First-principles data

Task: estimate the linear response in r²SCAN result for CaPdIn$_4$ (space group Pmma, No. 51) (spin-orbit: if heavy).
Answer: electron-phonon coupling strength 0.42

Task: estimate the linear response in r²SCAN result for Mg$_3$ZnN (space group Pm-3m, No. 221).
Answer: electron-phonon coupling strength 0.39

Task: estimate the linear response in r²SCAN result for MgPd$_5$ (space group R32, No. 155).
Answer: electron-phonon coupling strength 0.35

Task: estimate the linear response in r²SCAN result for Ti$_6$N$_5$ (space group C2/m, No. 12).
Answer: electron-phonon coupling strength 0.50

Task: estimate the linear response in r²SCAN result for TiNi$_3$Al$_2$ (space group P-3m1, No. 164) (spin-orbit: if heavy).
Answer: electron-phonon coupling strength 0.18

Q: What does linear response in PBEsol give for Zr$_3$GaC$_4$ (space group Pm-3m, No. 221)?
A: The electron-phonon coupling strength is 0.61.

Task: estimate the linear response in PBEsol result for ZrCu$_4$Ag (space group F-43m, No. 216).
Answer: electron-phonon coupling strength 0.48

Q: What does linear response in r²SCAN give for Sc$_2$TiN$_3$ (space group I4/mmm, No. 139)?
A: The electron-phonon coupling strength is 0.44.

Task: estimate the linear response in r²SCAN result for MgTiNi (space group P4/nmm, No. 129).
Answer: electron-phonon coupling strength 0.55

Task: estimate the linear response in r²SCAN result for Ti$_4$BN$_2$ (space group Cmcm, No. 63) (spin-orbit: if heavy).
Answer: electron-phonon coupling strength 0.41

Task: estimate the linear response in PBEsol result for C40 NbSi$_2$.
Answer: electron-phonon coupling strength 0.35

Task: estimate the linear response in r²SCAN result for gamma-TiCu (space group P4/nmm, No. 129).
Answer: electron-phonon coupling strength 0.31